| Crystal | System | Theory | Remark | Screened local moment along a single axis in paramagnetic frontier-band DMFT [μB] |
|---|---|---|---|---|
| pyrochlore Mo2Dy2O7 | bands: r2scan, kelvin: 600 | r²SCAN+DMFT on the frontier bands at 600 K, paramagnetic | 4f moments left out | 2 |